crystal & space group & system & method & result \\
\hline
trigonal Al2CuNi3Hf2 & P3m1 & at 9 GPa & OFR2 & average DOS within approximately ±0.2 eV of the Fermi level 0.395 states/eV per atom \\
tetragonal MoO2 & - & +1.5% biaxial strain in the (110) plane, other dimensions held & DFT (PBEsol) & calculated VBM–CBM gap 0.0 eV \\